Calculated properties

tetragonal Rb2FBr (#127), +1% uniaxial strain along [100] | PBE+D3(BJ) (remark: doubtful) | orientationally averaged effective hole mass (harmonic average) 1.127 m_0
InAl2AsBi2 (Cm) | r²SCAN | enthalpy of formation -0.16 eV atom⁻¹
orthorhombic NbTa5 (#47) | optB88-vdW | volume per atom 18.5 Å³/atom
trigonal Pt3SeS5 (#156), +3% biaxial strain in the (0001) plane | rev-vdW-DF2 | volume per atom 18.6 Å³/atom
tetragonal NbTiSr2O6 (#123) | PET-OMat-S (machine-learned potential) | volume per atom 13.0 Å³/atom
β-Sn3N4 | r²SCAN | calculated lowest direct bandgap 0.523 eV [lab value: Sn3N4 (γ, spinel, Fd-3m): band gap = 1.55 eV]
hexagonal Sr2TlAsCl2 (#187) | GGA-PBE | volume per atom 33.6 Å³/atom
cubic AlAgCaLi (#216), at 2.5 GPa | GGA-PBE | calculated energy gap 0.00 eV
BiSbSTe2 (R3m), -2% biaxial strain in the (0001) plane | LDA | volume per atom 28.1 Å³/atom
trigonal Al2GaIn3N6 (#156), -1% uniaxial strain along [0001] | GGA-PBEsol | lattice parameter a 3.340 angstrom | c 16.17 angstrom | crystal density 5.868 g/cc | nearest-neighbor distance averaged over all atoms 1.987 angstrom | shortest Ga–X distance (X in the first shell) 1.943 angstrom | maximum distance from Ga to its first-shell neighbors 2.011 angstrom
scheelite-type VYO4 | RPBE (remark: doubtful: it includes the strain energy of another functional's geometry) | enthalpy of formation -2.77 eV atom⁻¹
monoclinic Sb4O3S3 (#5) | PBE+D3(BJ) (remark: doubtful) | effective mass of electrons 0.45 m_0